Calculated properties

[HSE06] BaLu2PdO5 (space group P4/mbm): density = 9.262 g/cm³, mean distance to the nearest neighbour = 2.179 Å, lattice constant a = 6.438 Å, lattice constant c = 5.828 Å, mean distance from the Lu site to its 8 nearest neighbours = 2.377 Å
[HSE06] Ba3 Ca1 S4 (space group Pm-3m): density = 3.908 g/cm³, mean distance to the nearest neighbour = 3.135 Å
[r2SCAN] Al1 Cu4 Y5 (space group P4/mmm): density = 5.649 g/cm³, mean distance to the nearest neighbour = 3.009 Å, lattice constant a = 3.479 Å, lattice constant c = 17.62 Å, mean distance from the Y site to its first shell of neighbours = 3.116 Å
[r2SCAN+D3(BJ)] Se2 Zr1 (space group R-3m): density = 5.260 g/cm³, mean distance to the nearest neighbour = 2.690 Å, lattice constant a = 3.789 Å, lattice constant c = 18.98 Å, mean distance from the Zr site to its 6 nearest neighbours = 2.690 Å [measured: Se2 Zr1 (P-3m1): density = 5.47 g/cm³]
[r2SCAN] TlBi (space group I4/m): density = 10.47 g/cm³, mean distance to the nearest neighbour = 3.237 Å, lattice constant a = 12.47 Å, lattice constant c = 3.372 Å, mean distance from the Tl site to its 9 nearest neighbours = 3.448 Å
[PBEsol] Mn1 Ru1 Si1 (space group Cm): density = 8.608 g/cm³, mean distance to the nearest neighbour = 2.438 Å, lattice constant a = 6.992 Å, lattice constant b = 4.043 Å, lattice constant c = 5.025 Å, β of the conventional cell = 90.02 °
[HSE06] Cu2 Ge1 Mg1 Se4 (space group I-4): density = 4.899 g/cm³, mean distance to the nearest neighbour = 2.423 Å, lattice constant a = 5.675 Å, lattice constant c = 11.36 Å, mean distance from the Mg site to its 4 nearest neighbours = 2.557 Å
[r2SCAN] Al3 Fe4 Ga1 Nb4 Ru4 (space group P-43m): density = 8.696 g/cm³, mean distance to the nearest neighbour = 2.608 Å, lattice constant a = 6.033 Å, mean distance from the Fe site to its 8 nearest neighbours = 2.612 Å
[PBEsol] YAuPd4 (space group F-43m): density = 11.64 g/cm³, mean distance to the nearest neighbour = 2.763 Å, lattice constant a = 7.405 Å, mean distance from the Y site to its 16 nearest neighbours = 3.105 Å
[r2SCAN] C1 In2 Ti6 (space group Fm-3m): density = 5.851 g/cm³, mean distance to the nearest neighbour = 2.320 Å, lattice constant a = 8.436 Å, mean distance from the In site to its 12 nearest neighbours = 2.983 Å
[r2SCAN] MgPbBi2 (space group P4/mmm): density = 9.212 g/cm³, mean distance to the nearest neighbour = 3.250 Å, lattice constant a = 4.111 Å, lattice constant c = 6.928 Å, mean distance from the Pb site to its 10 nearest neighbours = 3.473 Å
[PBEsol] Ge1 O4 W1 (space group Pnna): density = 6.787 g/cm³, mean distance to the nearest neighbour = 1.873 Å, lattice constant a = 5.524 Å, lattice constant b = 11.41 Å, lattice constant c = 4.974 Å, mean distance from the Ge site to its 4 nearest neighbours = 2.101 Å
[r2SCAN] Au1 Hg1 Ta6 (space group P4/mmm): density = 16.95 g/cm³, mean distance to the nearest neighbour = 2.848 Å, lattice constant a = 3.387 Å, lattice constant c = 25.33 Å, mean distance from the Hg site to its 14 nearest neighbours = 3.115 Å
[r2SCAN] As2 Se6 Sn3 (space group P-31m): density = 5.471 g/cm³, mean distance to the nearest neighbour = 2.813 Å, lattice constant a = 6.909 Å, lattice constant c = 7.195 Å, mean distance from the As site to its 6 nearest neighbours = 2.756 Å
[PBEsol] Heusler ZrNi2Sn: density = 9.013 g/cm³, mean distance to the nearest neighbour = 2.695 Å, lattice constant a = 6.225 Å, mean distance from the Ni site to its 8 nearest neighbours = 2.695 Å [measured: density = 8.82 g/cm³ (MnCu2Al type (Heusler), X-ray density, X-ray powder diffraction), a = 6.27 Å (MnCu2Al type (Heusler), X-ray powder diffraction)]
[r2SCAN] C1 N3 Ru3 Ti1 (space group P3m1): density = 8.202 g/cm³, mean distance to the nearest neighbour = 2.011 Å, lattice constant a = 3.016 Å, lattice constant c = 10.41 Å, mean distance from the Ru site to its 6 nearest neighbours = 2.207 Å
[r2SCAN] ScTa6Nb2 (space group P-3m1): density = 13.07 g/cm³, mean distance to the nearest neighbour = 2.812 Å, lattice constant a = 4.704 Å, lattice constant c = 8.726 Å, mean distance from the Sc site to its 8 nearest neighbours = 2.955 Å
[r2SCAN] O9 Sc2 Sr3 Ti1 (space group P-3m1): density = 4.556 g/cm³, mean distance to the nearest neighbour = 2.157 Å, lattice constant a = 5.715 Å, lattice constant c = 7.018 Å, mean distance from the Ti site to its 6 nearest neighbours = 1.943 Å
[r2SCAN] Mg5 S2 Te4 Zn1 (space group Cm): density = 3.658 g/cm³, mean distance to the nearest neighbour = 2.566 Å, lattice constant a = 22.37 Å, lattice constant b = 4.338 Å, lattice constant c = 7.559 Å, β of the conventional cell = 109.5 °
[r2SCAN] Li1 Pd4 Sb3 Sr2 (space group P-4m2): density = 7.210 g/cm³, mean distance to the nearest neighbour = 2.804 Å, lattice constant a = 4.583 Å, lattice constant c = 10.67 Å, mean distance from the Li site to its 4 nearest neighbours = 2.648 Å
[r2SCAN] Ge2 S7 Sc2 (space group C2/m): density = 2.977 g/cm³, mean distance to the nearest neighbour = 2.270 Å, lattice constant a = 8.457 Å, lattice constant b = 10.52 Å, lattice constant c = 5.904 Å, β of the conventional cell = 102.7 °
[r2SCAN] NbNi2 (space group Fd-3m), +1.6% biaxial strain in the (001) plane: density = 9.030 g/cm³, mean distance to the nearest neighbour = 2.506 Å, shortest distance from Ni to its first shell of neighbours = 2.379 Å, longest distance from Ni to its first shell of neighbours = 2.418 Å, strain normal to the (001) plane = -1.698 %
[r2SCAN] ScTi3Si2 (space group Fmm2): density = 4.109 g/cm³, mean distance to the nearest neighbour = 2.619 Å, lattice constant a = 5.003 Å, lattice constant b = 9.037 Å, lattice constant c = 8.749 Å, mean distance from the Sc site to its 15 nearest neighbours = 3.051 Å
[PBEsol] Bi1 Lu1 Zr1 (space group P4/nmm): density = 10.59 g/cm³, mean distance to the nearest neighbour = 3.068 Å, lattice constant a = 4.293 Å, lattice constant c = 8.083 Å, mean distance from the Lu site to its 5 nearest neighbours = 3.087 Å
[r2SCAN] Tl2CdSiS4 (space group I-42m): density = 5.669 g/cm³, mean distance to the nearest neighbour = 2.475 Å, lattice constant a = 7.818 Å, lattice constant c = 6.494 Å, mean distance from the Si site to its 4 nearest neighbours = 2.148 Å
[PBEsol] Co4 Fe3 Sn2 (space group P-3m1): density = 9.346 g/cm³, mean distance to the nearest neighbour = 2.513 Å, lattice constant a = 4.129 Å, lattice constant c = 7.711 Å, mean distance from the Sn site to its 8 nearest neighbours = 2.553 Å
[r2SCAN] Al6 Ir1 Ni4 Ru1 (space group I4mm): density = 7.731 g/cm³, mean distance to the nearest neighbour = 2.489 Å, lattice constant a = 4.037 Å, lattice constant c = 18.18 Å, mean distance from the Ru site to its 8 nearest neighbours = 2.531 Å
[r2SCAN] C3 Ge5 Si7 Ta1 (space group R3m): density = 4.676 g/cm³, mean distance to the nearest neighbour = 2.128 Å, lattice constant a = 3.616 Å, lattice constant c = 73.08 Å, mean distance from the Ta site to its 3 nearest neighbours = 2.158 Å
[r2SCAN] Ba1 Ca1 Hg1 P2 (space group P1), P1 chemical order, 50% hetero-pairs: density = 5.330 g/cm³, mean distance to the nearest neighbour = 2.799 Å, lattice constant a = 8.364 Å, lattice constant b = 8.657 Å, lattice constant c = 8.957 Å
[r2SCAN] Mo1 Si4 W1 (space group P4/nmm): density = 8.095 g/cm³, mean distance to the nearest neighbour = 2.586 Å, lattice constant a = 3.209 Å, lattice constant c = 15.62 Å, mean distance from the Mo site to its 10 nearest neighbours = 2.610 Å
[r2SCAN] Au3 Ga4 Pd1 Y2 (space group P-4m2): density = 9.976 g/cm³, mean distance to the nearest neighbour = 2.663 Å, lattice constant a = 4.218 Å, lattice constant c = 10.79 Å, mean distance from the Au site to its first shell of neighbours = 2.561 Å
[r2SCAN] B1 Si1 Ti3 (space group Cmcm): density = 4.278 g/cm³, mean distance to the nearest neighbour = 2.276 Å, lattice constant c = 8.426 Å, mean distance from the B site to its 6 nearest neighbours = 2.198 Å